DFT results

r2SCAN on r2SCAN+rVV10 geometries run on dehydrated a-SiO2 (strained, exposed Si sites, 1.4 free OH nm⁻²), surface O atom (bonded to Si, and to Si of the adsorbate; 0.8 Å below the adsorbate-free surface's top heavy atom) beside reacted SiH2I2 (split into HI2Si (on O) and H (on Si)), areal coverage of 0.69 per square nanometer (remark: one small patch, and a learned potential made the glass; the surface is metastable, as it has a lower form; other products may be lower) finished: Bader charge on O in the ground state = -1.62 e, atoms-in-molecules (AIM) charge on O with the core vacancy present and its charge counted = -0.93 e
r²SCAN run on monoclinic HfO2, complex formed by a Ti dopant on a Hf site and a vacant O site, charge state +2, at the O site coordinated by 3 Hf at 2.04–2.14 Å finished: Bader partial charge q on one oxygen atom lying 3.0 Å from the defect center = -1.30 e, Bader partial charge q on one oxygen atom lying 3.1 Å from the defect center = -1.30 e, Bader partial charge q on one oxygen atom lying 3.2 Å from the defect center = -1.30 e, 2-atom average of the O net atomic charge (Bader) at 3.3 Å from the defect center = -1.36 e, Bader partial charge q on one hafnium atom lying 3.3 Å from the defect center = 2.61 e, 2-atom average of the Hf net atomic charge (Bader) at 3.8 Å from the defect center = 2.67 e
r²SCAN run on corundum (Al2O3), complex formed by a C dopant on an Al site and a vacant O site, in the q = +3 charge state finished: 2-atom average of the O net atomic charge (Bader) at 1.2 Å from the defect center = -1.38 e, Bader partial charge q on one oxygen atom lying 1.6 Å from the defect center = -1.36 e, Bader partial charge q on one oxygen atom lying 2.5 Å from the defect center = -1.67 e, 2-atom average of the Al net atomic charge (Bader) at 2.8 Å from the defect center = 2.49 e, 2-atom average of the O net atomic charge (Bader) at 2.8 Å from the defect center = -1.67 e, 2-atom average of the O net atomic charge (Bader) at 3.1 Å from the defect center = -1.63 e
r²SCAN run on InGaZnO4 (P2/m, No. 10), complex formed by an Al dopant on a Zn site and a vacant In site, Ga and Zn ordered in rows, charge -2, on the In site with 6 O at 2.15 to 2.21 Å, atom: O with 1 Zn at 1.88 Å and 2 In at 2.06 Å, 2.4 Å from the defect finished: ground-state Bader charge of O = -1.26 e, change in O Bader charge relative to the perfect crystal = 0.02 e